DFT results

Cd3S2Se in P3m1, Al substituting for Cd (site 5 of 6), 1 in 18
functional: DFT-PBE
ΔE$_{sub}$: 0.17 eV

VN in P63/mmc, Mn substituting for V, 1 in 18
functional: r2SCAN+rVV10
remark: doubtful: it includes the strain energy of another functional's geometry
ΔE$_{sub}$: 1.88 eV

Ga$_2$AlN$_3$ in Immm, substitutional Cd impurity at the Ga site, site fraction 1/10
functional: MACE-MPA-0 (machine-learned potential)
ΔE$_{sub}$: 1.97 eV

Sn$_2$Ge$_2$SeTe$_3$ in Pm, substitutional In impurity at the Sn site (8-fold site), site fraction 1/8
functional: DFT-r2SCAN
remark: doubtful: it includes the strain energy of another functional's geometry
ΔE$_{sub}$: 0.27 eV

trizirconium tetranitride in I4$_1$/amd, substitutional Si impurity at the N site, site fraction 1/16
functional: r2SCAN+D3(BJ)-ATM
remark: doubtful
ΔE$_{sub}$: 5.16 eV

AlGa3N4 in P-43m, Mg substituting for Al, 1 in 4
functional: DFT (LDA)
ΔE$_{sub}$: 3.20 eV

Ti$_2$CTe$_2$ in I4/mmm, substitutional Sb impurity at the Te site, site fraction 1/10
functional: r2SCAN+SOC
remark: doubtful: it includes the strain energy of another functional's geometry
ΔE$_{sub}$: 0.95 eV

marcasite-type RuSb2 in Pnnm, Sn substituting for Sb, 1 in 16
functional: DFT-PBE
remark: doubtful: it includes the strain energy of another functional's geometry
ΔE$_{sub}$: 0.49 eV

Rh2Sn in Pnma, Al substituting for Sn, 1 in 8
functional: MACE-MPA-0 (machine-learned potential)
ΔE$_{sub}$: -0.72 eV

Al5P3As2 in I-4m2, Zn substituting for Al (next to 4 As), 1 in 25
functional: DFT (LDA)
remark: doubtful: it includes the strain energy of another functional's geometry
ΔE$_{sub}$: 1.46 eV

rutile ZnF2 in P42/mnm, Cu substituting for Zn, 1 in 8
functional: DFT-PBE
ΔE$_{sub}$: 2.54 eV

SiGe in Imm2, substitutional Sb impurity at the Ge site, site fraction 1/16
functional: MACE-MPA-0 (machine-learned potential)
ΔE$_{sub}$: 0.32 eV